DFT results

formula & system & functional & result \\
\hline
ZrP₂O₆F₂ & neutral vacant phosphorus site (VP) in a sheet, 33 atoms per supercell & HSE06 hybrid DFT & z_max − z_min of the atomic positions 6.302 Å; average nearest-neighbor outward relaxation at the defect site -0.413 Å; maximum host-atom displacement Δr_max 2.054 Å \\
CdI2 & neutral I vacancy in a sheet, 36-atom cell & r2SCAN meta-GGA & z_max − z_min of the atomic positions 3.612 Å; average nearest-neighbor outward relaxation at the defect site 0.359 Å; maximum host-atom displacement Δr_max 0.360 Å \\
ZnSnSeTe & neutral tin on the zinc site (SnZn) in a sheet, 36 atoms per supercell & r2SCAN meta-GGA & z_max − z_min of the atomic positions 6.022 Å; average nearest-neighbor outward relaxation at the defect site 0.180 Å; maximum host-atom displacement Δr_max 0.742 Å \\
ordered PtS₀.₅Se₁.₅ & neutral vacant platinum site (VPt) (next to 2 S and 4 Se) in a sheet, 24 atoms per supercell & HSE06 hybrid DFT & z_max − z_min of the atomic positions 3.299 Å; average nearest-neighbor outward relaxation at the defect site -0.112 Å; maximum host-atom displacement Δr_max 0.684 Å \\
SnTaZr₂Se₈ & neutral tin on the selenium site (SnSe) (site 7 of 8) in a sheet, 36 atoms per supercell & r2SCAN meta-GGA & z_max − z_min of the atomic positions 3.800 Å; average nearest-neighbor outward relaxation at the defect site 0.316 Å; maximum host-atom displacement Δr_max 0.761 Å \\
SnTiS₃Se & neutral vacant sulfur site (VS) (site 4 of 6) in a sheet, 36 atoms per supercell & HSE06 hybrid DFT & z_max − z_min of the atomic positions 3.153 Å; average nearest-neighbor outward relaxation at the defect site 0.389 Å; maximum host-atom displacement Δr_max 0.553 Å \\
Mo3S2Se4 & As substituting for S (site 2 of 2) in a sheet, 16.7% As & r2SCAN meta-GGA & z_max − z_min of the atomic positions 3.373 Å; average distance from the impurity site to the 3 nearest atoms 2.508 Å; per-atom area change ΔA/A_0 1.316 % \\
BiAsSe₃ & neutral arsenic on the selenium site (AsSe) (next to 3 As and 3 Bi) in a sheet, 45 atoms per supercell & DFT (PBEsol) & z_max − z_min of the atomic positions 6.783 Å; average nearest-neighbor outward relaxation at the defect site -0.072 Å; maximum host-atom displacement Δr_max 0.289 Å \\